Computed values

Crystal  Symmetry  Case  Method  Remark  Result
CoSnGe  P4/nmm, #129  -  r2SCAN  -  formation energy 0.2 eV/atom
ScVTe2  P-3m1  (10-11) surface  r2SCAN+rVV10  -  work function Φ 3.9 eV
Cs₄Rb₄AuTl₆In₅  R-3, #148  -  r2SCAN+rVV10  -  D_calc 5.84 g/cm^3; formation energy ΔEcp relative to the most competing phases 0 meV atom⁻¹; E_coh per atom 2.14 eV/atom
BaScCo₃  C2/m, #12  -  r2SCAN  -  atomic volume 25 Å3/atom
FeBeSi  I4mm  -  r2SCAN  -  theoretical band-gap energy 0.6 eV
NiPdSi  P4/nmm, #129  -  r2SCAN  -  atomic volume 13 Å3/atom
rutile nickel dioxide  -  (211) slab  r2SCAN  perhaps lowered by a distortion  γ_surf 1.2 J/m2
LaGe₃N₅  P2₁2₁2₁, #19  -  r2SCAN  -  total magnetic moment per atom 0.0 Bohr magnetons per atom